1. Re on Cu(100) in pseudomorphic registry: DFT (PBEsol) (remark: the same calculation in r2SCAN+rVV10 missed its lab check on wetting; a stack has a lower form in a 2×2 cell) per-atom energy of deposited monolayer 1 relative to the unstrained bulk metal (negative if the film wets the substrate) 1.21 eV, energy per atom to add ML 2, referenced to strain-free bulk metal 0.85 eV, energy per atom to add ML 3, referenced to strain-free bulk metal 0.33 eV, energy per unit area to cover the bare substrate with one monolayer taken from the bulk metal 3.05 J m-2, first-layer binding energy per atom with respect to isolated gas-phase atoms (positive if bound) 7.58 eV, energy of the substrate-capped first monolayer relative to the uncapped overlayer, per film atom -0.36 eV
2. Au on Re(0001) in pseudomorphic registry: RPBE (remark: the same calculation in r2SCAN+rVV10 missed its lab check on wetting) per-atom energy of deposited monolayer 1 relative to the unstrained bulk metal (negative if the film wets the substrate) -0.42 eV, energy per atom to add ML 2, referenced to strain-free bulk metal -0.01 eV, energy per atom to add ML 3, referenced to strain-free bulk metal 0.05 eV, energy per unit area to cover the bare substrate with one monolayer taken from the bulk metal -1.01 J m-2, first-layer binding energy per atom with respect to isolated gas-phase atoms (positive if bound) 2.88 eV, energy of the substrate-capped first monolayer relative to the uncapped overlayer, per film atom 1.64 eV
3. Ti grown pseudomorphically on the clean TaC(100) surface: r2SCAN+rVV10 (remark: this method missed its lab check on wetting) per-atom energy of deposited monolayer 1 relative to the unstrained bulk metal (negative if the film wets the substrate) -0.11 eV, energy per atom to add ML 2, referenced to strain-free bulk metal -0.20 eV, energy per atom to add ML 3, referenced to strain-free bulk metal 0.16 eV, energy per unit area to cover the bare substrate with one monolayer taken from the bulk metal -0.18 J m-2, first-layer binding energy per atom with respect to isolated gas-phase atoms (positive if bound) 4.98 eV
4. Ag on Ir(110) in pseudomorphic registry: rev-vdW-DF2 (remark: the same calculation in r2SCAN+rVV10 missed its lab check on wetting) per-atom energy of deposited monolayer 1 relative to the unstrained bulk metal (negative if the film wets the substrate) -0.60 eV, energy per atom to add ML 2, referenced to strain-free bulk metal -0.03 eV, energy per atom to add ML 3, referenced to strain-free bulk metal 0.01 eV, energy per unit area to cover the bare substrate with one monolayer taken from the bulk metal -0.91 J m-2, first-layer binding energy per atom with respect to isolated gas-phase atoms (positive if bound) 3.36 eV, energy of the substrate-capped first monolayer relative to the uncapped overlayer, per film atom 1.89 eV
5. Pd on Cu(110) in pseudomorphic registry: RPBE (remark: the same calculation in r2SCAN+rVV10 missed its lab check on wetting; this method wrongly makes the bulk metal magnetic) per-atom energy of deposited monolayer 1 relative to the unstrained bulk metal (negative if the film wets the substrate) -0.17 eV, energy per atom to add ML 2, referenced to strain-free bulk metal 0.14 eV, energy per atom to add ML 3, referenced to strain-free bulk metal 0.13 eV, energy per unit area to cover the bare substrate with one monolayer taken from the bulk metal -0.28 J m-2
6. Pd on Pt(100) in pseudomorphic registry: DFT (PBEsol) (remark: the same calculation in r2SCAN+rVV10 missed its lab check on wetting) per-atom energy of deposited monolayer 1 relative to the unstrained bulk metal (negative if the film wets the substrate) -0.20 eV, energy per atom to add ML 2, referenced to strain-free bulk metal 0.00 eV, energy per atom to add ML 3, referenced to strain-free bulk metal 0.01 eV, energy per unit area to cover the bare substrate with one monolayer taken from the bulk metal -0.42 J m-2, first-layer binding energy per atom with respect to isolated gas-phase atoms (positive if bound) 4.64 eV, energy of the substrate-capped first monolayer relative to the uncapped overlayer, per film atom 0.13 eV
7. Ni on Rh(110) in pseudomorphic registry: r2SCAN+rVV10 (remark: this method missed its lab check on wetting; the slab's magnetism may be an artefact) per-atom energy of deposited monolayer 1 relative to the unstrained bulk metal (negative if the film wets the substrate) -0.12 eV, energy per atom to add ML 2, referenced to strain-free bulk metal 0.26 eV, energy per unit area to cover the bare substrate with one monolayer taken from the bulk metal -0.19 J m-2, first-layer binding energy per atom with respect to isolated gas-phase atoms (positive if bound) 4.97 eV, energy of the substrate-capped first monolayer relative to the uncapped overlayer, per film atom 0.21 eV
8. V on Rh(111) in pseudomorphic registry: r2SCAN+rVV10 (remark: this method missed its lab check on wetting; the slab's magnetism may be an artefact) per-atom energy of deposited monolayer 1 relative to the unstrained bulk metal (negative if the film wets the substrate) -0.11 eV, energy per atom to add ML 2, referenced to strain-free bulk metal -0.14 eV, energy per atom to add ML 3, referenced to strain-free bulk metal 0.13 eV, energy per unit area to cover the bare substrate with one monolayer taken from the bulk metal -0.28 J m-2, first-layer binding energy per atom with respect to isolated gas-phase atoms (positive if bound) 5.02 eV, energy of the substrate-capped first monolayer relative to the uncapped overlayer, per film atom -1.12 eV
9. Ti on Ru(0001) in pseudomorphic registry: RPBE (remark: the same calculation in r2SCAN+rVV10 missed its lab check on wetting) per-atom energy of deposited monolayer 1 relative to the unstrained bulk metal (negative if the film wets the substrate) -0.21 eV, energy per atom to add ML 2, referenced to strain-free bulk metal 0.13 eV, energy per atom to add ML 3, referenced to strain-free bulk metal 0.19 eV, energy per unit area to cover the bare substrate with one monolayer taken from the bulk metal -0.52 J m-2, first-layer binding energy per atom with respect to isolated gas-phase atoms (positive if bound) 5.02 eV, energy of the substrate-capped first monolayer relative to the uncapped overlayer, per film atom -0.43 eV
10. Os on Ni(110) in pseudomorphic registry: DFT (PBEsol) (remark: the same calculation in r2SCAN+rVV10 missed its lab check on wetting; the program warned about an electronic state) per-atom energy of deposited monolayer 1 relative to the unstrained bulk metal (negative if the film wets the substrate) 1.13 eV, energy per atom to add ML 3, referenced to strain-free bulk metal 1.04 eV, energy per unit area to cover the bare substrate with one monolayer taken from the bulk metal 2.13 J m-2, first-layer binding energy per atom with respect to isolated gas-phase atoms (positive if bound) 8.33 eV, energy of the substrate-capped first monolayer relative to the uncapped overlayer, per film atom -0.70 eV
11. Rh on Hf(0001) in pseudomorphic registry: rev-vdW-DF2 (remark: the same calculation in r2SCAN+rVV10 missed its lab check on wetting) per-atom energy of deposited monolayer 1 relative to the unstrained bulk metal (negative if the film wets the substrate) -0.83 eV, energy per atom to add ML 2, referenced to strain-free bulk metal 1.40 eV, energy per atom to add ML 3, referenced to strain-free bulk metal 0.41 eV, energy per unit area to cover the bare substrate with one monolayer taken from the bulk metal -1.51 J m-2, first-layer binding energy per atom with respect to isolated gas-phase atoms (positive if bound) 6.94 eV, energy of the substrate-capped first monolayer relative to the uncapped overlayer, per film atom -0.10 eV
12. Al on Mo(100) in pseudomorphic registry: rev-vdW-DF2 (remark: the same calculation in r2SCAN+rVV10 missed its lab check on wetting) per-atom energy of deposited monolayer 1 relative to the unstrained bulk metal (negative if the film wets the substrate) -1.67 eV, energy per atom to add ML 2, referenced to strain-free bulk metal 0.10 eV, energy per atom to add ML 3, referenced to strain-free bulk metal -0.18 eV, energy per unit area to cover the bare substrate with one monolayer taken from the bulk metal -2.70 J m-2, first-layer binding energy per atom with respect to isolated gas-phase atoms (positive if bound) 5.01 eV, energy of the substrate-capped first monolayer relative to the uncapped overlayer, per film atom 1.92 eV
13. Ag on Fe(100) in pseudomorphic registry: r2SCAN+rVV10 (remark: this method missed its lab check on wetting) per-atom energy of deposited monolayer 1 relative to the unstrained bulk metal (negative if the film wets the substrate) -0.22 eV, energy per atom to add ML 2, referenced to strain-free bulk metal -0.04 eV, energy per atom to add ML 3, referenced to strain-free bulk metal 0.02 eV, energy per unit area to cover the bare substrate with one monolayer taken from the bulk metal -0.42 J m-2, first-layer binding energy per atom with respect to isolated gas-phase atoms (positive if bound) 3.39 eV, energy of the substrate-capped first monolayer relative to the uncapped overlayer, per film atom 1.25 eV
14. pseudomorphic Mg on bare MgO(100): rev-vdW-DF2 (remark: the same calculation in r2SCAN+rVV10 missed its lab check on wetting) per-atom energy of deposited monolayer 1 relative to the unstrained bulk metal (negative if the film wets the substrate) 0.41 eV, energy per atom to add ML 2, referenced to strain-free bulk metal 0.13 eV, energy per atom to add ML 3, referenced to strain-free bulk metal 0.06 eV, energy per unit area to cover the bare substrate with one monolayer taken from the bulk metal 0.74 J m-2, first-layer binding energy per atom with respect to isolated gas-phase atoms (positive if bound) 0.97 eV
15. Ru on Au(111) in pseudomorphic registry: rev-vdW-DF2 (remark: the same calculation in r2SCAN+rVV10 missed its lab check on wetting) per-atom energy of deposited monolayer 1 relative to the unstrained bulk metal (negative if the film wets the substrate) 1.82 eV, energy per atom to add ML 2, referenced to strain-free bulk metal -0.22 eV, energy per atom to add ML 3, referenced to strain-free bulk metal 0.24 eV, energy per unit area to cover the bare substrate with one monolayer taken from the bulk metal 3.94 J m-2, first-layer binding energy per atom with respect to isolated gas-phase atoms (positive if bound) 5.34 eV, energy of the substrate-capped first monolayer relative to the uncapped overlayer, per film atom -0.63 eV
16. Ir on Re(0001) in pseudomorphic registry: RPBE (remark: the same calculation in r2SCAN+rVV10 missed its lab check on wetting) per-atom energy of deposited monolayer 1 relative to the unstrained bulk metal (negative if the film wets the substrate) -0.61 eV, energy per atom to add ML 2, referenced to strain-free bulk metal 0.23 eV, energy per atom to add ML 3, referenced to strain-free bulk metal -0.02 eV, energy per unit area to cover the bare substrate with one monolayer taken from the bulk metal -1.45 J m-2, first-layer binding energy per atom with respect to isolated gas-phase atoms (positive if bound) 7.14 eV, energy of the substrate-capped first monolayer relative to the uncapped overlayer, per film atom 0.43 eV